| Formula | Symmetry | System | Method | Remark | Result |
|---|---|---|---|---|---|
| Pd3Se8 | R-3 | neutral O interstitial, 44-atom cell, from the pure elements | SevenNet-0 (machine-learned potential) | - | E_form -0.25 eV |
| orthorhombic Sr₄Ga₃Ge | #25 | Ca_{Sr} center (next to 5 Ga and 2 Ge), 1 out of 16 | r²SCAN+SOC | - | DOS within ~0.4 eV of E_F 0.592 states/eV per atom |
| tetragonal ZrTi₂V₂N₅ | #139 | (110) surface plane, 6.4 Å thick film | vdW-DF-cx | doubtful: it includes the strain energy of another functional's geometry | γ_surf 1.64 J/m² |
| monoclinic Ga₂Al₂AsSb₃ | #8 | (010) surface plane, 6.4 Å thick film | HSE06 hybrid DFT | - | VBM depth below vacuum 5.24 eV |
| rhombohedral Ir₂Cu₃ | #166 | (101̄1) surface plane, 6.9 Å thick film | DFT (PBEsol) | - | electron work function 4.99 eV |
| monoclinic MnTe₂S₆ | #12 | freestanding sheet, 2 layers thick | HSEsol | - | net spin moment 0.33 Bohr magnetons per atom |
| orthorhombic Cd₂OSe | #36 | (110) surface plane, 7.2 Å thick film | HSEsol | doubtful: the cells may differ in a second way, such as a distortion that only some of them made, so their differences needn't come from the stated change | calculated minimum direct band gap 2.109 eV |
| monoclinic SrMg₃Cu | #11 | - | MACE-MPA-0 (machine-learned potential) | - | isotropic shear modulus μ (Hill approximation) 11.35 GPa; VRH Young's modulus 30.08 GPa; VRH Poisson's ratio 0.325; longitudinal wave speed c_L in a polycrystal 3.860 km s⁻¹; v_t (polycrystal) 1.965 km s⁻¹; Θ_D (elastic) 223.3 K |
| tetragonal Zr₂AgIn | #123 | - | DFT (PBEsol) | - | Θ_D (elastic) 287.6 K |
| WMnPd14 | P4/mmm | neutral Mn-on-Pd antisite (site 1 of 5), 32-atom cell | HSE12 | - | DOS within ~0.4 eV of E_F 0.459 states/eV per atom; spin polarisation near the Fermi level -9.59 %; total spin moment per cell 13.91 Bohr magnetons; max. atomic spin moment m_s 4.572 Bohr magnetons |
| trigonal Cs₂PbF₆ | #164 | V_{Cs}[0] center, 27-atom supercell, referenced to the pure elements | optPBE-vdW | doubtful: it includes the strain energy of another functional's geometry | E_form 7.75 eV |
| Rb2SiH5F | I4mm | neutral H vacancy (site 1 of 2), 36-atom cell | r2SCAN meta-GGA | - | mean radial shift ⟨Δr⟩ of the defect's first neighbours (negative if inward) 0.009 Å; maximum host-atom displacement 0.038 Å |